First-principles data

According to AM05, a neutral Br vacancy (site 2 of 2) in monoclinic K4HClBr2 in No. 10 (32-atom supercell, referenced to the pure elements) (remark: doubtful: it includes the strain energy of another functional's geometry) has an E_f of 4.83 eV. According to PET-MAD-S 1.6 (machine-learned potential), a neutral interstitial B atom in rhombohedral MgYSc2Cu4 in No. 166 (32-atom supercell, referenced to the pure elements) has an E_f of 0.51 eV. According to r2SCAN+rVV10, a neutral Pt vacancy (site 1 of 3) in Ba2Pt4NiGe3 in P-4m2 (30-atom cell, from the pure elements) has an E_f of 1.44 eV. At the PET-OMAD-S (machine-learned potential) level, a neutral Ba vacancy in Ba2Pd4ZnIn3 in C222 (30-atom cell, from the pure elements) shows an E_f of 2.85 eV. At the rVV10 level, a neutral F vacancy (site 4 of 6) in triclinic AuSb2F12 in No. 2 (30-atom supercell, referenced to the pure elements) shows an E_f of 2.53 eV. At the HSE06 level, a neutral vanadium vacancy (site 2 of 3) in monoclinic Ti5V3C4 in No. 8 (36-atom supercell, referenced to the pure elements) (remark: doubtful: it includes the strain energy of another functional's geometry) shows an E_f of 4.61 eV. At the r²SCAN level, a neutral Ge vacancy (site 1 of 2) in Si4CGe3 in P-4m2 (64-atom cell, from the pure elements) shows an E_f of 1.97 eV. At the r2SCAN+SOC level, a neutral Sc-on-Ru antisite defect in cubic ScNbRuRh in No. 216 (32-atom supercell, referenced to the pure elements) shows an E_f of 1.85 eV. At the optPBE-vdW level, a neutral Mo vacancy in orthorhombic Ti3MoSi4 in No. 47 (32-atom supercell, referenced to the pure elements) (remark: doubtful: it includes the strain energy of another functional's geometry) shows an E_f of 0.74 eV. According to r2SCAN+SOC, a neutral Te-on-Bi antisite defect in tetragonal In4BiTe3 in No. 139 (32-atom supercell, referenced to the pure elements) (remark: doubtful: it includes the strain energy of another functional's geometry) has an E_f of -0.69 eV. At the AM05 level, a neutral Ni vacancy (site 8 of 8) in trigonal Ni31Si12 in No. 150 (Si-rich environment, 43 atoms per supercell) (remark: doubtful: it includes the strain energy of another functional's geometry) shows an E_f of 0.44 eV. According to PBEsol, a neutral Ga vacancy (site 2 of 2) in orthorhombic InGaN2 in No. 38 (32-atom supercell, referenced to the pure elements) has an E_f of 7.41 eV.